Formula  Symmetry  Case  Functional  Result
Al2Ti2GeO9  C2/c  temperature: 300  HSE  lattice thermal conductivity in its best direction at 300 K by the Boltzmann equation in HSE06 7.30 W/(m K); mean lattice thermal conductivity with one isotope of each element at 300 K by the Boltzmann equation in HSE06 6.85 W/(m K); share of the heat-carrying phonons' scattering that is by four-phonon collisions at 300 K by the Boltzmann equation in HSE06 5.2 %; free path beyond which half of the heat is carried at 300 K by the Boltzmann equation in HSE06 39.4 nm; lattice thermal conductivity along a at 300 K by the Boltzmann equation in HSE06 7.07 W/(m K); lattice thermal conductivity along b at 300 K by the Boltzmann equation in HSE06 6.52 W/(m K)
rhombohedral Sr$_2$Cd$_{17}$  R$\bar{3}$m, no. 166  -  r²SCAN  formation energy -0.19 eV per atom
tetragonal Sc$_2$Pd$_4$PbGe  P4/mmm, no. 123  -  r²SCAN  density 9.64 g/cm³; energy above competing phases 58 meV/atom; cohesive energy 4.64 eV/atom; states at Fermi level 0.44 per eV per atom
NaPb2LaSnSe5  Cm  -  SCAN  formation energy -1.08 eV per atom
hexagonal ScZr  P$\bar{6}$m2, no. 187  -  r²SCAN  largest atomic moment 0.14 μB; magnetisation 0.07 T; size of the spin polarisation at Fermi level 3 %; lead of parallel spins over the best other order 4 meV per magnetic atom
Ac4GeS3  I4/mmm  -  r²SCAN  width of the hyperbolic range of photon energy 0.00 eV; chroma C* 9; lightness L* 57; redness a* 2; yellowness b* 9; least plasma energy over polarisations 3.68 eV
rhombohedral Fe$_3$Co$_2$NiSi$_2$  R3m, no. 160  -  r²SCAN  calculated band gap 0.00 eV
orthorhombic Cs$_2$CuTaSe$_4$  Fddd, no. 70  temperature: 300  HSE  lattice thermal conductivity in its best direction at 300 K by the Boltzmann equation in HSE06 0.70 W/(m K); mean lattice thermal conductivity with one isotope of each element at 300 K by the Boltzmann equation in HSE06 0.37 W/(m K); share of the heat-carrying phonons' scattering that is by four-phonon collisions at 300 K by the Boltzmann equation in HSE06 24.5 %; free path beyond which half of the heat is carried at 300 K by the Boltzmann equation in HSE06 2.9 nm; lattice thermal conductivity along a at 300 K by the Boltzmann equation in HSE06 0.70 W/(m K); lattice thermal conductivity along b at 300 K by the Boltzmann equation in HSE06 0.22 W/(m K)
orthorhombic Na$_4$CaPd  Cmcm, no. 63  -  r²SCAN  net magnetic moment 0.00 μB per atom
CsZn2SnP3  P4_2/mmc, #131  -  r²SCAN  formation energy -0.36 eV per atom
cubic TiV$_2$W  Fm$\bar{3}$m, no. 225  -  r²SCAN  density 9.23 g/cm³; energy above competing phases 24 meV/atom; cohesive energy 5.52 eV/atom; states at Fermi level 0.93 per eV per atom
tetragonal BaAu$_2$O$_2$  I4$_1$/amd, no. 141  -  an optimally tuned hybrid with spin-orbit coupling  calculated band gap 2.55 eV